{"formula": "isolated Ir adatom on Rh(110)", "xc": "PBEsol", "remark": "functionals disagree on its spin", "d(ad–Rh), shortest, most stable site [Å]": 2.50, "vertical adatom height in the most favourable adsorption site, referenced to the clean surface's outermost atom [Å]": 1.20, "net atomic charge from Bader analysis at the most stable site [e]": -0.20, "absolute Hirshfeld spin moment of the adatom at its most stable site [μB]": 0.00}